formula	symmetry	case	method	result
B6N5P	Cm	-1.2% biaxial strain in the (001) plane	PBE	distance from P to its farthest first-shell neighbor 1.841 Å; perpendicular strain ε⊥ along the (001) normal 0.513 %
Co2P	Pnma	-	PBEsol	distance from P to its farthest first-shell neighbor 2.500 Å
triclinic O8 P4 Zr7	No. 2	[010] axis strained uniaxially by +1.5%	r2SCAN	distance from P to its farthest first-shell neighbor 2.746 Å; mean transverse strain ε_trans -0.441 %
orthorhombic ordered Ga0.75Al0.25P	No. 38	pressurized to 6 GPa	PBEsol	distance from P to its farthest first-shell neighbor 2.314 Å; relative volume variation -5.960 %
orthorhombic B1 P1 S4	No. 23	(001) plane strained biaxially by +2.4%	r2SCAN+D3(BJ)	distance from P to its farthest first-shell neighbor 2.051 Å; perpendicular strain ε⊥ along the (001) normal -2.530 %
orthorhombic ordered InP0.4Sb0.6	No. 44	[010] axis strained uniaxially by +2%	r2SCAN	distance from P to its farthest first-shell neighbor 2.626 Å; mean transverse strain ε_trans -0.519 %
monoclinic ordered GaP0.5Sb0.25As0.25	No. 8	(001) plane strained biaxially by -1.2%	PBEsol	distance from P to its farthest first-shell neighbor 2.414 Å; perpendicular strain ε⊥ along the (001) normal 0.871 %
monoclinic Al2 Ga1 P3	No. 9	(001) plane strained biaxially by +3%	PBEsol	distance from P to its farthest first-shell neighbor 2.415 Å; perpendicular strain ε⊥ along the (001) normal -1.507 %
In3PAsSb	Cm	-1.2% biaxial strain in the (001) plane	PBE	distance from P to its farthest first-shell neighbor 2.626 Å; perpendicular strain ε⊥ along the (001) normal 1.055 %
InAl2P3	Pmm2	+1% uniaxial strain along [010]	r2SCAN	distance from P to its farthest first-shell neighbor 2.547 Å; mean transverse strain ε_trans -0.265 %
monoclinic Br1 Fe1 P1 Zn1	No. 6	(100) plane strained biaxially by +0.8%	PBE	distance from P to its farthest first-shell neighbor 2.512 Å; perpendicular strain ε⊥ along the (100) normal -0.823 %
Ga2AlNP2	Imm2	-	PBE	distance from P to its farthest first-shell neighbor 2.339 Å
monoclinic I1 In4 O4 P1	No. 12	[100] axis strained uniaxially by +2%	r2SCAN	distance from P to its farthest first-shell neighbor 2.657 Å; mean transverse strain ε_trans -0.626 %
monoclinic Ga1 In5 P6	No. 6	[010] axis strained uniaxially by -3%	LDA	distance from P to its farthest first-shell neighbor 2.559 Å; mean transverse strain ε_trans 0.823 %
monoclinic As1 Ga4 N2 P1	No. 6	(010) plane strained biaxially by +0.8%	PBEsol	distance from P to its farthest first-shell neighbor 2.400 Å; perpendicular strain ε⊥ along the (010) normal -0.575 %
beta-P4S5	-	pressurized to 2 GPa	r2SCAN+D3(BJ)	distance from P to its farthest first-shell neighbor 2.281 Å; relative volume variation -9.309 %